Calculated properties

Task: estimate the PBEsol on HSE06 geometries result for germanium-site gallium paired with germanium-site aluminum (GaGe–AlGe) in rutile GeO2 in P4_2/mnm (charge 0, spin 1, about Cs symmetry, nucleus: Ge with 6 O at 1.83 to 1.95 Å, 1.95 Å from the atom with the most spin) (remark: not a gapped ground state in this method).
Answer: ⁷³Ge NQCC (eQV_zz/h) 16.8 MHz and Voronoi spin population of the atom -0.007 electrons